Simulation summary

C dangling bond with three Si back bonds near the interface of SiO₂ on 4H-SiC{0001} polar faces, 0.8 Å into the 4H-SiC from interface 2, the C face, (000-1), of 4H-SiC against SiO2, total charge +1, reaction: C-H + H in a bond of the channel → bare C + H2 by hybrid DFT (HSE06) (remark: one path at one site in one model; an end point may not be fully relaxed; more than one step, with one saddle converged; this method missed its lab check) → energy of the transition state relative to the neutral dangling bond alone, H2 in the gas and a hole at the valence edge of 4H-SiC 0.57 eV